compound	symmetry	case	method	remark	result
ZnS	F-43m	coherent twin boundary on (111), a rotation twin, with 10×10²⁰ free holes per cm³	DFT-r2SCAN	-	dilatation normal to the fault plane 0.012 angstrom
iridium	Fm3̄m, no. 225	(111) intrinsic stacking fault	DFT-r2SCAN	rough	dilatation normal to the fault plane 0.01 angstrom
titanium monoaluminide	P4/mmm, no. 123	(111) coherent twin boundary, 2% in-plane biaxial tension (strain)	DFT-r2SCAN	rough	dilatation normal to the fault plane -0.02 angstrom
aluminium nitride	F4̄3m, no. 216	(111) extrinsic stacking fault	DFT-r2SCAN	-	dilatation normal to the fault plane -0.044 angstrom; change in electron potential energy across the fault in the direction of the cation face 0.498 eV
elemental silicon	Fd3̄m, no. 227	(111) coherent twin boundary, 2% in-plane biaxial tension (strain)	DFT-r2SCAN	-	dilatation normal to the fault plane 0.024 angstrom
halfway point of the 1/2[11̄1](110) slip path in a random bcc W₀.₂₅Mo₀.₇₅ alloy	-	no solute redistribution	DFT-r2SCAN	rough	normal displacement across the fault (positive for expansion) 0.19 angstrom
indium monophosphide	F4̄3m, no. 216	three-layer (111) twin lamella, for the two interfaces together	DFT-r2SCAN	-	dilatation normal to the fault plane 0.016 angstrom; change in electron potential energy across the fault in the direction of the cation face 0.030 eV
platinum	Fm3̄m, no. 225	(111) intrinsic stacking fault, 3% compressive strain normal to the plane, including the work done against the constant normal stress	DFT-r2SCAN	rough	dilatation normal to the fault plane 0.07 angstrom
(111) intrinsic stacking fault in a zinc-blende Cd₀.₅Mg₀.₅Te random alloy	-	no solute redistribution	DFT-r2SCAN	-	normal displacement across the fault (positive for expansion) 0.01 angstrom
SiC	P63mc	inclusion of four cubically stacked layers on (0001), both faces together	DFT-r2SCAN	-	dilatation normal to the fault plane -0.031 angstrom; change in electron potential energy across the fault in the direction of the cation face -0.509 eV
gallium monoarsenide	P6₃mc, no. 186	(112̄0) IDB*	DFT-r2SCAN	-	dilatation normal to the fault plane 0.091 angstrom
cadmium(II) sulfide	P6₃mc, no. 186	(0001) intrinsic stacking fault with ...ABABCBCB... stacking, biaxially compressed by 2% in the plane	DFT-r2SCAN	-	dilatation normal to the fault plane 0.003 angstrom; change in electron potential energy across the fault in the direction of the cation face -0.025 eV
indium mononitride	P6₃mc, no. 186	(0001) intrinsic stacking fault with ...ABABCBCB... stacking, free-hole density of 10×10²⁰ /cm³	DFT-r2SCAN	-	dilatation normal to the fault plane 0.019 angstrom
columbium	Im3̄m, no. 229	(112) coherent twin boundary, 2% biaxial in-plane compression, following lateral sliding out of the ideal configuration	DFT-r2SCAN	rough	dilatation normal to the fault plane 0.01 angstrom
zinc telluride	F4̄3m, no. 216	(110) antiphase boundary, laterally shifted from the ideal geometry, 3% out-of-plane tension, constant-stress work term included	DFT-r2SCAN	-	dilatation normal to the fault plane 0.159 angstrom
γ-surface point at 50% of the 1/3[11̄00] slip vector on (0001) in a disordered hcp Ti₀.₅Zr₀.₅ alloy	-	no solute redistribution	DFT-r2SCAN	rough	normal displacement across the fault (positive for expansion) 0.06 angstrom